Relaxed structures from a DFT study of these cases:
- a 2-atom Zn cluster on hydroxylated α-Al2O3(0001), with 15.3 bridging OH per nm²
- a single Zn adatom on hydroxylated α-Al2O3(0001), with 15.3 bridging OH per nm²
- a 3-atom Zn cluster on hydroxylated α-Al2O3(0001), with 15.3 bridging OH per nm²
- a 4-atom Zn cluster on hydroxylated α-Al2O3(0001), with 15.3 bridging OH per nm²
- a 5-atom Zn cluster on hydroxylated α-Al2O3(0001), with 15.3 bridging OH per nm²
- a 6-atom Zn cluster on hydroxylated α-Al2O3(0001), with 15.3 bridging OH per nm²

They can include metastable forms and reference structures, such as a clean host or a free molecule. Learned potentials proposed many of the starting structures, and made any amorphous part.

A slab (Al49H21O84Zn2), relaxed in r2SCAN+rVV10 with the first 35 atoms held:
156
Lattice="12.5758 0 0 -6.2879 10.891 0 0 0 26" pbc="T T F"
Al 0.001 0 2
Al 8.085 1.556 2
Al 3.594 3.112 2
Al -0.897 4.668 2
Al 7.187 6.224 2
Al 2.696 7.78 2
Al -1.796 9.336 2
O 11.002 0.59 2.137
O 1.299 1.069 2.137
O 3.871 1.453 2.137
O 6.511 2.146 2.137
O 9.383 2.625 2.137
O -0.621 3.009 2.137
O 2.019 3.702 2.137
O 4.892 4.181 2.137
O 7.464 4.565 2.137
O -2.472 5.258 2.137
O 0.401 5.737 2.137
O 2.972 6.121 2.137
O 5.612 6.814 2.137
O -4.091 7.293 2.137
O -1.519 7.677 2.137
O 1.121 8.369 2.137
O 3.994 8.848 2.137
O 6.565 9.233 2.137
O -3.37 9.925 2.137
O -0.498 10.404 2.137
O 2.074 10.788 2.137
Al 5.39 1.038 3.002
Al 0.899 2.594 3.002
Al 8.984 4.149 3.002
Al 4.492 5.705 3.002
Al 0.001 7.261 3.002
Al -4.49 8.817 3.002
Al 3.594 10.373 3.002
Al 2.695 0.519 3.281
Al 10.78 2.075 3.281
Al 6.29 3.631 3.281
Al 1.797 5.188 3.281
Al -2.694 6.743 3.281
Al 5.39 8.299 3.282
Al 0.899 9.854 3.281
O 4.275 0.066 4.28
O 6.789 0.559 4.278
O 9.598 0.933 4.279
O -0.215 1.622 4.281
O 2.297 2.117 4.279
O 5.107 2.489 4.278
O 7.869 3.177 4.28
O 10.382 3.671 4.278
O 0.616 4.045 4.28
O 3.376 4.732 4.282
O 5.889 5.227 4.279
O 8.699 5.6 4.278
O -1.114 6.289 4.28
O 1.399 6.782 4.279
O 4.207 7.155 4.28
O 6.97 7.845 4.281
O -3.093 8.339 4.278
O -0.284 8.712 4.279
O 2.479 9.4 4.281
O 4.992 9.894 4.278
O -4.775 10.268 4.279
Al 3.596 3.11 5.146
Al -0.898 4.667 5.149
Al 8.087 1.554 5.152
Al 7.188 6.222 5.152
Al 2.695 7.779 5.152
Al -1.796 9.333 5.151
Al -6.287 10.889 5.152
Al 5.39 1.036 5.611
Al 0.895 2.594 5.612
Al 8.979 4.15 5.611
Al 4.49 5.707 5.612
Al -0.003 7.264 5.611
Al -4.495 8.817 5.612
Al 3.591 10.373 5.613
O 8.36 0.12 6.464
O 11.187 0.479 6.466
O 1.114 0.966 6.467
O 3.868 1.676 6.46
O 6.696 2.034 6.467
O 9.197 2.52 6.465
O -0.622 3.234 6.465
O 2.2 3.59 6.48
O 4.705 4.074 6.467
O 7.461 4.789 6.463
O -2.289 5.146 6.465
O 0.213 5.632 6.464
O 2.969 6.34 6.468
O 5.795 6.702 6.468
O 8.298 7.187 6.465
O -1.522 7.9 6.463
O 1.306 8.257 6.466
O 3.808 8.742 6.468
O 6.564 9.457 6.464
O -3.188 9.813 6.467
O -0.684 10.298 6.466
Al 2.695 0.513 7.385
Al 10.778 2.073 7.387
Al 6.296 3.63 7.389
Al 1.789 5.19 7.387
Al -2.696 6.741 7.39
Al 5.392 8.298 7.394
Al 0.9 9.852 7.39
Al 12.555 0.019 7.723
Al 8.064 1.575 7.724
Al 3.584 3.121 7.71
Al -0.926 4.687 7.717
Al 7.164 6.245 7.725
Al 2.675 7.802 7.724
Al -1.819 9.353 7.723
O 6.936 0.444 8.608
H 4.832 0.593 8.642
O 9.605 1.099 8.568
O -0.421 1.548 8.619
O 2.467 2.003 8.624
H 0.325 2.17 8.639
O 5.12 2.653 8.564
O 7.662 3.097 8.627
O -2.048 3.556 8.607
O 0.616 4.224 8.587
O 3.191 4.655 8.626
O 6.033 5.112 8.604
H 3.941 5.28 8.63
O 8.704 5.766 8.567
O -1.322 6.208 8.625
O 1.543 6.669 8.601
H -0.575 6.83 8.645
O 4.214 7.319 8.569
O 6.762 7.765 8.627
O -2.948 8.224 8.605
O -0.278 8.878 8.568
O 2.27 9.32 8.628
O 5.139 9.781 8.608
O -4.768 10.445 8.572
O -2.216 10.878 8.623
H 8.415 3.711 8.655
H 7.515 8.38 8.658
H 3.023 9.935 8.655
H 7.318 0.165 9.443
H 2.896 1.666 9.416
H -1.669 3.28 9.445
H 6.401 4.839 9.448
H -2.575 7.952 9.447
H 9.778 1.342 9.477
H 5.304 2.872 9.477
H 0.697 4.562 9.482
H 8.873 6.011 9.476
H 1.875 6.441 9.474
H 4.381 7.554 9.482
H -0.113 9.128 9.477
H 5.514 9.512 9.451
H -4.625 10.705 9.484
Zn 2.829 4.298 11.041
Zn 1.012 2.001 11.485

A slab (Al49H21O84Zn2), relaxed in r2SCAN+rVV10 with the first 35 atoms held:
156
Lattice="12.5758 0 0 -6.2879 10.891 0 0 0 26" pbc="T T F"
Al 0.001 0 2
Al 8.085 1.556 2
Al 3.594 3.112 2
Al -0.897 4.668 2
Al 7.187 6.224 2
Al 2.696 7.78 2
Al -1.796 9.336 2
O 11.002 0.59 2.137
O 1.299 1.069 2.137
O 3.871 1.453 2.137
O 6.511 2.146 2.137
O 9.383 2.625 2.137
O -0.621 3.009 2.137
O 2.019 3.702 2.137
O 4.892 4.181 2.137
O 7.464 4.565 2.137
O -2.472 5.258 2.137
O 0.401 5.737 2.137
O 2.972 6.121 2.137
O 5.612 6.814 2.137
O -4.091 7.293 2.137
O -1.519 7.677 2.137
O 1.121 8.369 2.137
O 3.994 8.848 2.137
O 6.565 9.233 2.137
O -3.37 9.925 2.137
O -0.498 10.404 2.137
O 2.074 10.788 2.137
Al 5.39 1.038 3.002
Al 0.899 2.594 3.002
Al 8.984 4.149 3.002
Al 4.492 5.705 3.002
Al 0.001 7.261 3.002
Al -4.49 8.817 3.002
Al 3.594 10.373 3.002
Al 2.695 0.519 3.28
Al 10.78 2.076 3.281
Al 6.29 3.631 3.28
Al 1.797 5.188 3.281
Al -2.694 6.743 3.281
Al 5.39 8.298 3.281
Al 0.9 9.853 3.281
O 4.276 0.066 4.282
O 6.792 0.558 4.277
O 9.599 0.933 4.279
O -0.218 1.625 4.28
O 2.297 2.115 4.276
O 5.109 2.486 4.28
O 7.869 3.177 4.282
O 10.382 3.673 4.281
O 0.613 4.046 4.279
O 3.38 4.731 4.278
O 5.894 5.225 4.278
O 8.697 5.601 4.282
O -1.117 6.293 4.282
O 1.4 6.782 4.276
O 4.21 7.155 4.28
O 6.969 7.848 4.282
O -3.094 8.341 4.279
O -0.283 8.713 4.279
O 2.483 9.398 4.281
O 4.994 9.894 4.28
O -4.778 10.27 4.281
Al 8.088 1.554 5.148
Al 3.594 3.111 5.145
Al -0.002 0.007 5.153
Al -0.899 4.675 5.16
Al 7.186 6.227 5.153
Al 2.696 7.775 5.157
Al -1.795 9.335 5.152
Al 5.392 1.033 5.61
Al 0.894 2.604 5.607
Al 8.987 4.152 5.611
Al 4.496 5.701 5.607
Al -0.001 7.265 5.614
Al -4.493 8.822 5.61
Al 3.598 10.364 5.61
O 8.368 0.101 6.465
O 11.185 0.478 6.469
O 1.107 0.971 6.46
O 3.865 1.681 6.46
O 6.704 2.015 6.469
O 9.197 2.52 6.47
O -0.623 3.243 6.467
O 2.204 3.591 6.465
O 4.718 4.067 6.461
O 7.464 4.772 6.477
O -2.29 5.151 6.474
O 0.217 5.634 6.459
O 2.979 6.332 6.458
O 5.802 6.688 6.47
O 8.296 7.189 6.463
O -1.525 7.919 6.463
O 1.314 8.246 6.463
O 3.81 8.738 6.475
O 6.562 9.454 6.472
O -3.191 9.825 6.469
O -0.672 10.3 6.465
Al 2.688 0.539 7.381
Al 10.794 2.101 7.377
Al 6.297 3.603 7.38
Al 1.805 5.195 7.394
Al -2.69 6.77 7.382
Al 5.399 8.297 7.385
Al 0.913 9.824 7.393
Al 0.002 0.002 7.726
Al 8.092 1.515 7.716
Al 3.584 3.119 7.71
Al -0.882 4.712 7.742
Al 7.188 6.208 7.724
Al 2.698 7.752 7.739
Al -1.803 9.39 7.725
O 4.072 0.032 8.598
O 6.97 0.416 8.621
H 4.816 0.654 8.644
O 9.646 1.216 8.622
O -0.424 1.545 8.597
H 0.427 1.999 8.63
O 2.385 2.066 8.597
O 5.123 2.649 8.559
O 7.679 3.057 8.618
H 8.52 3.537 8.611
O -2.082 3.629 8.609
O 0.644 4.34 8.626
O 3.194 4.635 8.611
H 4.019 5.133 8.602
O 6.019 5.115 8.619
O 8.727 5.913 8.626
O -1.32 6.256 8.588
O 1.55 6.664 8.577
H -0.565 6.864 8.644
O 4.25 7.452 8.615
O 6.758 7.744 8.608
O -3.006 8.316 8.6
O -0.283 8.881 8.569
O 2.26 9.267 8.636
O 5.093 9.838 8.607
O -4.753 10.579 8.623
H 7.61 8.195 8.657
H 3.103 9.73 8.702
H 10.088 0.384 8.832
H -4.334 9.77 8.929
H 1.047 3.536 8.958
H 9.162 5.124 8.958
H 4.651 6.707 9.06
H 2.647 1.683 9.44
H -2.736 7.931 9.44
H 7.347 0.143 9.461
H 5.261 2.858 9.489
H -1.78 3.279 9.454
H 6.335 4.861 9.495
H 1.752 6.333 9.453
H -0.114 9.103 9.484
H 5.366 9.496 9.464
Zn 7.152 2.94 11.224
Zn 9.611 1.635 11.482

A slab (Al49H21O84Zn2), relaxed in r2SCAN+rVV10 with the first 35 atoms held:
156
Lattice="12.5758 0 0 -6.2879 10.891 0 0 0 26" pbc="T T F"
Al 0.001 0 2
Al 8.085 1.556 2
Al 3.594 3.112 2
Al -0.897 4.668 2
Al 7.187 6.224 2
Al 2.696 7.78 2
Al -1.796 9.336 2
O 11.002 0.59 2.137
O 1.299 1.069 2.137
O 3.871 1.453 2.137
O 6.511 2.146 2.137
O 9.383 2.625 2.137
O -0.621 3.009 2.137
O 2.019 3.702 2.137
O 4.892 4.181 2.137
O 7.464 4.565 2.137
O -2.472 5.258 2.137
O 0.401 5.737 2.137
O 2.972 6.121 2.137
O 5.612 6.814 2.137
O -4.091 7.293 2.137
O -1.519 7.677 2.137
O 1.121 8.369 2.137
O 3.994 8.848 2.137
O 6.565 9.233 2.137
O -3.37 9.925 2.137
O -0.498 10.404 2.137
O 2.074 10.788 2.137
Al 5.39 1.038 3.002
Al 0.899 2.594 3.002
Al 8.984 4.149 3.002
Al 4.492 5.705 3.002
Al 0.001 7.261 3.002
Al -4.49 8.817 3.002
Al 3.594 10.373 3.002
Al 2.696 0.519 3.281
Al 10.78 2.075 3.281
Al 6.289 3.631 3.281
Al 1.797 5.187 3.281
Al -2.694 6.742 3.281
Al 5.39 8.299 3.281
Al 0.899 9.854 3.281
O 4.275 0.066 4.281
O 6.79 0.559 4.277
O 9.597 0.932 4.28
O -0.215 1.623 4.28
O 2.299 2.115 4.277
O 5.106 2.488 4.28
O 7.869 3.178 4.282
O 10.383 3.67 4.278
O 0.614 4.044 4.28
O 3.377 4.734 4.282
O 5.892 5.226 4.277
O 8.699 5.6 4.28
O -1.114 6.289 4.282
O 1.401 6.782 4.278
O 4.207 7.156 4.28
O 6.971 7.845 4.281
O -3.091 8.338 4.278
O -0.284 8.711 4.28
O 2.479 9.401 4.28
O 4.994 9.894 4.277
O -4.775 10.267 4.279
Al 0 0.002 5.152
Al 8.085 1.557 5.155
Al 3.594 3.113 5.155
Al -0.898 4.669 5.155
Al 7.187 6.224 5.15
Al 2.695 7.781 5.154
Al -1.795 9.336 5.154
Al 5.393 1.037 5.609
Al 0.9 2.594 5.61
Al 8.986 4.147 5.61
Al 4.493 5.704 5.61
Al 0.003 7.261 5.61
Al -4.488 8.816 5.607
Al 3.595 10.374 5.608
O 8.362 0.117 6.465
O 11.191 0.471 6.466
O 1.116 0.961 6.461
O 3.87 1.673 6.465
O 6.698 2.026 6.467
O 9.201 2.517 6.465
O -0.621 3.228 6.467
O 2.206 3.584 6.469
O 4.708 4.074 6.466
O 7.462 4.783 6.465
O -2.285 5.138 6.468
O 0.217 5.63 6.466
O 2.974 6.34 6.469
O 5.801 6.696 6.468
O 8.302 7.185 6.465
O -1.519 7.896 6.467
O 1.31 8.25 6.468
O 3.811 8.742 6.462
O 6.566 9.45 6.465
O -3.182 9.805 6.467
O -0.68 10.297 6.463
Al 2.707 0.523 7.377
Al 10.791 2.077 7.383
Al 6.296 3.63 7.383
Al 1.807 5.191 7.385
Al -2.683 6.744 7.38
Al 5.397 8.304 7.376
Al 0.91 9.858 7.381
Al 8.093 1.552 7.732
Al 3.597 3.106 7.732
Al -0.891 4.662 7.732
Al 7.195 6.213 7.72
Al 2.706 7.776 7.731
Al -1.784 9.332 7.73
Al -6.278 10.887 7.726
H 4.917 0.452 8.621
O 6.903 0.491 8.604
O 9.633 1.233 8.616
O -0.416 1.531 8.601
H 0.427 2 8.634
O 2.406 2.043 8.604
O 5.138 2.79 8.615
O 7.664 3.094 8.598
O -2.08 3.602 8.606
H 8.507 3.562 8.628
O 0.649 4.347 8.618
O 3.169 4.642 8.605
O 5.999 5.165 8.603
O 8.731 5.904 8.616
O -1.321 6.204 8.601
H -0.477 6.669 8.633
O 1.514 6.718 8.607
O 4.251 7.457 8.62
O 6.781 7.763 8.596
H 7.631 8.223 8.596
O -2.982 8.276 8.606
O -0.246 9.011 8.617
O 2.28 9.317 8.598
H 3.121 9.789 8.619
O 5.104 9.826 8.596
O -4.735 10.561 8.612
O -2.213 10.873 8.596
H 4.019 5.095 8.652
H 4.652 6.649 8.948
H 10.043 0.463 9.011
H 5.548 2.024 9.02
H 1.06 3.57 9
H 9.138 5.135 9.018
H 0.17 8.228 8.984
H -4.309 9.771 8.955
H 7.171 0.124 9.452
H 2.668 1.673 9.453
H -1.812 3.238 9.454
H 6.261 4.818 9.463
H 1.783 6.354 9.456
H -2.711 7.91 9.454
H 5.361 9.476 9.457
Zn 6.762 7.197 11.328
Zn -5.555 10.087 11.682

A slab (Al49H21O84Zn2), relaxed in PBEsol with the first 35 atoms held:
156
Lattice="12.5758 0 0 -6.2879 10.891 0 0 0 26" pbc="T T F"
Al 0.001 0 2
Al 8.085 1.556 2
Al 3.594 3.112 2
Al -0.897 4.668 2
Al 7.187 6.224 2
Al 2.696 7.78 2
Al -1.796 9.336 2
O 11.002 0.59 2.137
O 1.299 1.069 2.137
O 3.871 1.453 2.137
O 6.511 2.146 2.137
O 9.383 2.625 2.137
O -0.621 3.009 2.137
O 2.019 3.702 2.137
O 4.892 4.181 2.137
O 7.464 4.565 2.137
O -2.472 5.258 2.137
O 0.401 5.737 2.137
O 2.972 6.121 2.137
O 5.612 6.814 2.137
O -4.091 7.293 2.137
O -1.519 7.677 2.137
O 1.121 8.369 2.137
O 3.994 8.848 2.137
O 6.565 9.233 2.137
O -3.37 9.925 2.137
O -0.498 10.404 2.137
O 2.074 10.788 2.137
Al 5.39 1.038 3.002
Al 0.899 2.594 3.002
Al 8.984 4.149 3.002
Al 4.492 5.705 3.002
Al 0.001 7.261 3.002
Al -4.49 8.817 3.002
Al 3.594 10.373 3.002
Al 2.695 0.52 3.293
Al 10.78 2.075 3.293
Al 6.289 3.631 3.293
Al 1.798 5.187 3.293
Al -2.694 6.742 3.293
Al 5.39 8.298 3.293
Al 0.899 9.854 3.293
O 4.273 0.067 4.292
O 6.786 0.557 4.288
O 9.6 0.933 4.287
O -0.217 1.623 4.29
O 2.296 2.113 4.288
O 5.108 2.488 4.289
O 7.867 3.179 4.29
O 10.38 3.669 4.287
O 0.618 4.044 4.288
O 3.376 4.735 4.29
O 5.889 5.225 4.288
O 8.702 5.601 4.288
O -1.116 6.291 4.29
O 1.398 6.781 4.287
O 4.211 7.156 4.288
O 6.969 7.848 4.291
O -3.093 8.338 4.289
O -0.28 8.712 4.288
O 2.478 9.402 4.289
O 4.991 9.892 4.287
O -4.771 10.268 4.29
Al 0.001 -0.001 5.163
Al 8.085 1.555 5.165
Al 3.594 3.111 5.166
Al -0.897 4.666 5.164
Al 7.188 6.223 5.165
Al 2.697 7.777 5.165
Al -1.793 9.334 5.162
Al 5.387 1.039 5.625
Al 0.895 2.595 5.624
Al 8.979 4.149 5.624
Al 4.489 5.705 5.625
Al -0.001 7.26 5.623
Al -4.494 8.818 5.625
Al 3.59 10.373 5.623
O 8.36 0.123 6.479
O 11.185 0.478 6.484
O 1.11 0.964 6.484
O 3.866 1.675 6.485
O 6.694 2.034 6.487
O 9.197 2.519 6.483
O -0.624 3.234 6.479
O 2.204 3.588 6.486
O 4.706 4.074 6.485
O 7.462 4.791 6.481
O -2.29 5.145 6.487
O 0.214 5.63 6.483
O 2.97 6.345 6.48
O 5.797 6.701 6.487
O 8.3 7.189 6.486
O -1.521 7.901 6.479
O 1.306 8.256 6.487
O 3.807 8.743 6.483
O 6.564 9.458 6.483
O -3.187 9.813 6.499
O -0.684 10.298 6.486
Al 2.689 0.521 7.411
Al 10.78 2.074 7.409
Al 6.291 3.63 7.413
Al 1.798 5.184 7.408
Al -2.695 6.737 7.408
Al 5.388 8.297 7.408
Al 0.906 9.854 7.409
Al 12.547 0.021 7.747
Al -1.808 9.348 7.742
Al 8.063 1.579 7.75
Al 3.572 3.134 7.753
Al -0.922 4.687 7.75
Al 7.164 6.244 7.751
Al 2.672 7.799 7.751
O 6.93 0.441 8.642
O 9.607 1.082 8.594
O 2.432 1.998 8.637
O 5.117 2.635 8.595
O 10.522 3.551 8.642
O 0.623 4.195 8.595
O 6.031 5.109 8.642
O 8.707 5.765 8.606
O 1.542 6.662 8.644
O 4.218 7.306 8.594
O -0.266 8.86 8.592
O 5.131 9.776 8.642
O -4.771 10.428 8.613
H 4.85 0.627 8.668
O -0.422 1.55 8.657
H 0.34 2.18 8.665
O 7.666 3.107 8.659
H 8.431 3.731 8.679
O 3.173 4.662 8.659
H 3.939 5.285 8.673
O -1.313 6.219 8.655
H -0.539 6.834 8.662
O 6.768 7.778 8.657
O -2.927 8.22 8.66
H 7.527 8.409 8.661
O 2.277 9.329 8.658
H 3.043 9.952 8.672
O -2.199 10.883 8.663
H -2.45 7.855 9.428
H 7.362 0.132 9.455
H 9.776 1.368 9.503
H 2.809 1.729 9.494
H 5.287 2.908 9.507
H -1.623 3.242 9.456
H 0.789 4.484 9.504
H 6.461 4.803 9.459
H 8.841 6.077 9.515
H 1.982 6.344 9.45
H 4.388 7.588 9.503
H -0.087 9.125 9.506
H 5.567 9.463 9.452
H -4.662 10.781 9.513
Zn -2.733 10.546 11.176
Zn -4.171 8.079 11.548

A slab (Al49H21O84Zn2), relaxed in rev-vdW-DF2 with the first 35 atoms held:
156
Lattice="12.5758 0 0 -6.2879 10.891 0 0 0 26" pbc="T T F"
Al 0.001 0 2
Al 8.085 1.556 2
Al 3.594 3.112 2
Al -0.897 4.668 2
Al 7.187 6.224 2
Al 2.696 7.78 2
Al -1.796 9.336 2
O 11.002 0.59 2.137
O 1.299 1.069 2.137
O 3.871 1.453 2.137
O 6.511 2.146 2.137
O 9.383 2.625 2.137
O -0.621 3.009 2.137
O 2.019 3.702 2.137
O 4.892 4.181 2.137
O 7.464 4.565 2.137
O -2.472 5.258 2.137
O 0.401 5.737 2.137
O 2.972 6.121 2.137
O 5.612 6.814 2.137
O -4.091 7.293 2.137
O -1.519 7.677 2.137
O 1.121 8.369 2.137
O 3.994 8.848 2.137
O 6.565 9.233 2.137
O -3.37 9.925 2.137
O -0.498 10.404 2.137
O 2.074 10.788 2.137
Al 5.39 1.038 3.002
Al 0.899 2.594 3.002
Al 8.984 4.149 3.002
Al 4.492 5.705 3.002
Al 0.001 7.261 3.002
Al -4.49 8.817 3.002
Al 3.594 10.373 3.002
Al 2.695 0.519 3.301
Al 10.78 2.075 3.301
Al 6.289 3.631 3.302
Al 1.797 5.187 3.301
Al -2.694 6.742 3.301
Al 5.39 8.298 3.301
Al 0.899 9.854 3.301
O 4.273 0.065 4.3
O 6.789 0.557 4.297
O 9.598 0.934 4.297
O -0.218 1.622 4.299
O 2.298 2.114 4.296
O 5.107 2.49 4.298
O 7.867 3.178 4.3
O 10.382 3.67 4.297
O 0.616 4.046 4.298
O 3.376 4.734 4.3
O 5.891 5.225 4.297
O 8.701 5.602 4.298
O -1.116 6.29 4.3
O 1.399 6.781 4.297
O 4.21 7.157 4.298
O 6.969 7.845 4.3
O -3.092 8.337 4.298
O -0.282 8.713 4.297
O 2.477 9.401 4.3
O 4.992 9.892 4.297
O -4.773 10.269 4.298
Al 0.001 0 5.178
Al 8.085 1.555 5.18
Al 3.594 3.111 5.18
Al -0.897 4.666 5.18
Al 7.188 6.222 5.179
Al 2.697 7.778 5.18
Al -1.794 9.334 5.177
Al 5.387 1.038 5.641
Al 0.896 2.595 5.641
Al 8.98 4.149 5.641
Al 4.489 5.705 5.642
Al -0.001 7.261 5.64
Al -4.494 8.818 5.641
Al 3.59 10.374 5.641
O 8.357 0.12 6.501
O 11.185 0.479 6.506
O 1.114 0.964 6.504
O 3.866 1.674 6.504
O 6.693 2.034 6.508
O 9.199 2.519 6.505
O -0.624 3.232 6.502
O 2.203 3.592 6.505
O 4.708 4.074 6.506
O 7.46 4.788 6.503
O -2.289 5.149 6.505
O 0.215 5.632 6.505
O 2.968 6.342 6.501
O 5.797 6.704 6.506
O 8.3 7.189 6.506
O -1.523 7.899 6.501
O 1.305 8.258 6.506
O 3.809 8.744 6.504
O 6.562 9.455 6.503
O -3.189 9.812 6.515
O -0.682 10.297 6.505
Al 2.693 0.518 7.435
Al 10.781 2.073 7.437
Al 6.291 3.629 7.44
Al 1.798 5.184 7.437
Al -2.694 6.74 7.435
Al 5.39 8.296 7.435
Al 0.904 9.852 7.437
Al 12.552 0.02 7.773
Al 8.063 1.578 7.778
Al 3.572 3.134 7.777
Al -0.922 4.688 7.777
Al 7.164 6.244 7.776
Al 2.673 7.799 7.777
Al -1.813 9.351 7.77
O 9.608 1.084 8.625
O 5.115 2.637 8.624
O 0.622 4.196 8.625
O 8.708 5.756 8.628
O 4.218 7.308 8.626
O -0.27 8.86 8.623
O -4.767 10.424 8.637
O 6.923 0.446 8.667
H 4.846 0.621 8.698
O -0.417 1.547 8.688
O 2.429 2.003 8.663
H 0.344 2.172 8.709
O 7.668 3.104 8.69
O 10.518 3.556 8.668
H 8.429 3.727 8.718
O 3.175 4.659 8.69
O 6.026 5.114 8.669
H 3.938 5.28 8.716
O -1.314 6.216 8.689
O 1.535 6.669 8.669
H -0.548 6.834 8.71
O 6.771 7.775 8.686
O -2.945 8.226 8.678
H 7.53 8.402 8.707
O 2.277 9.326 8.69
O 5.126 9.782 8.667
H 3.04 9.948 8.716
O -2.203 10.884 8.688
H 7.311 0.164 9.51
H 9.777 1.341 9.541
H 2.787 1.752 9.53
H 5.285 2.883 9.543
H -1.667 3.274 9.51
H 0.789 4.458 9.541
H 6.416 4.832 9.512
H 8.861 6.027 9.545
H 1.933 6.38 9.506
H 4.39 7.565 9.542
H -2.521 7.906 9.492
H -0.09 9.102 9.542
H 5.522 9.496 9.506
H -4.641 10.734 9.547
Zn -2.533 10.675 11.471
Zn -4.481 7.916 11.833

A slab (Al49H21O84Zn3), relaxed in r2SCAN+rVV10 with the first 35 atoms held:
157
Lattice="12.5758 0 0 -6.2879 10.891 0 0 0 26" pbc="T T F"
Al 0.001 0 2
Al 8.085 1.556 2
Al 3.594 3.112 2
Al -0.897 4.668 2
Al 7.187 6.224 2
Al 2.696 7.78 2
Al -1.796 9.336 2
O 11.002 0.59 2.137
O 1.299 1.069 2.137
O 3.871 1.453 2.137
O 6.511 2.146 2.137
O 9.383 2.625 2.137
O -0.621 3.009 2.137
O 2.019 3.702 2.137
O 4.892 4.181 2.137
O 7.464 4.565 2.137
O -2.472 5.258 2.137
O 0.401 5.737 2.137
O 2.972 6.121 2.137
O 5.612 6.814 2.137
O -4.091 7.293 2.137
O -1.519 7.677 2.137
O 1.121 8.369 2.137
O 3.994 8.848 2.137
O 6.565 9.233 2.137
O -3.37 9.925 2.137
O -0.498 10.404 2.137
O 2.074 10.788 2.137
Al 5.39 1.038 3.002
Al 0.899 2.594 3.002
Al 8.984 4.149 3.002
Al 4.492 5.705 3.002
Al 0.001 7.261 3.002
Al -4.49 8.817 3.002
Al 3.594 10.373 3.002
Al 2.696 0.519 3.281
Al 10.78 2.074 3.281
Al 6.289 3.631 3.281
Al 1.799 5.187 3.281
Al -2.695 6.743 3.28
Al 5.39 8.299 3.281
Al 0.899 9.854 3.282
O 4.276 0.066 4.281
O 6.789 0.558 4.279
O 9.597 0.934 4.279
O -0.216 1.622 4.28
O 2.298 2.115 4.277
O 5.107 2.488 4.279
O 7.869 3.178 4.281
O 10.381 3.673 4.28
O 0.616 4.045 4.278
O 3.378 4.733 4.28
O 5.891 5.226 4.277
O 8.701 5.6 4.281
O -1.116 6.289 4.282
O 1.398 6.782 4.279
O 4.207 7.156 4.278
O 6.97 7.845 4.279
O -3.091 8.338 4.279
O -0.285 8.711 4.281
O 2.478 9.4 4.281
O 4.991 9.894 4.277
O -4.775 10.268 4.278
Al -0.895 4.666 5.143
Al 7.186 6.223 5.149
Al 8.085 1.555 5.153
Al 3.596 3.11 5.153
Al 2.697 7.778 5.154
Al -1.797 9.336 5.153
Al -6.288 10.89 5.151
Al 5.388 1.037 5.614
Al 0.901 2.591 5.61
Al 8.979 4.152 5.613
Al 4.488 5.705 5.612
Al -0.001 7.263 5.611
Al -4.495 8.821 5.611
Al 3.589 10.371 5.612
O 8.362 0.122 6.466
O 11.184 0.477 6.464
O 1.112 0.963 6.464
O 3.869 1.675 6.465
O 6.696 2.033 6.467
O 9.199 2.523 6.467
O -0.626 3.23 6.455
O 2.207 3.59 6.463
O 4.707 4.075 6.466
O 7.461 4.789 6.463
O -2.287 5.148 6.485
O 0.213 5.63 6.468
O 2.97 6.344 6.463
O 5.795 6.701 6.465
O 8.295 7.188 6.46
O -1.522 7.893 6.472
O 1.304 8.257 6.469
O 3.806 8.742 6.466
O 6.562 9.456 6.463
O -3.185 9.814 6.465
O -0.683 10.296 6.468
Al 2.696 0.517 7.392
Al 10.777 2.067 7.381
Al 6.288 3.628 7.391
Al 1.808 5.185 7.391
Al -2.71 6.749 7.382
Al 5.389 8.296 7.391
Al 0.903 9.853 7.394
Al 12.553 0.017 7.722
Al 8.064 1.575 7.727
Al 3.574 3.131 7.724
Al -0.901 4.667 7.703
Al 7.158 6.242 7.718
Al 2.674 7.8 7.727
Al -1.814 9.359 7.726
O 6.936 0.444 8.608
O 9.607 1.116 8.575
O -0.421 1.546 8.615
O 2.44 2.003 8.604
H 0.343 2.148 8.636
O 5.114 2.654 8.568
O 7.661 3.099 8.622
O -2.019 3.565 8.632
O 0.635 4.207 8.551
O 3.173 4.653 8.625
O 6.041 5.111 8.61
O 8.709 5.781 8.571
O -1.276 6.217 8.637
O 1.538 6.669 8.601
H -0.523 6.843 8.598
O 4.215 7.321 8.566
O 6.762 7.764 8.622
O -2.954 8.227 8.588
H 7.509 8.386 8.642
O -0.277 8.873 8.57
O 2.272 9.32 8.628
O 5.134 9.781 8.602
O -4.772 10.437 8.57
O -2.222 10.875 8.629
H 4.815 0.603 8.659
H 8.409 3.718 8.651
H 3.925 5.268 8.656
H 3.025 9.934 8.66
H -1.578 3.193 9.406
H 7.307 0.175 9.452
H 9.759 1.375 9.485
H 2.799 1.739 9.454
H 5.285 2.896 9.478
H 0.815 4.362 9.48
H 6.417 4.841 9.452
H 8.792 6.045 9.493
H 1.878 6.394 9.456
H 4.387 7.55 9.478
H -2.698 8.024 9.492
H -0.11 9.107 9.483
H 5.496 9.515 9.451
H -4.614 10.69 9.479
Zn -1.518 5.941 10.818
Zn 9.267 4.098 11.535
Zn -0.756 3.632 11.814
